Q: What does rev-vdW-DF2 give for phosphorus replacing sulfur (PS) in cinnabar (HgS) in No. 154 (1 in 12) (remark: doubtful: the moment doesn't fit the electron count, so bands are partly filled on this k-mesh)?
A: The calculated widest gap near the Fermi level is 0.684 eV and the calculated gap between filled and empty levels is 0.000 eV.
In the lab, undoped HgS (red HgS, P3121) shows a band gap of 2.1 eV.

Q: What does HSE give for Ga substituting for Ni in NiSe2O5 in C2/c (1 in 4)?
A: The calculated widest gap near the Fermi level is 3.127 eV, the calculated gap between filled and empty levels is 0.710 eV, the net spin moment of the cell is 1 μB and the largest spin moment on one atom is 1.777 μB.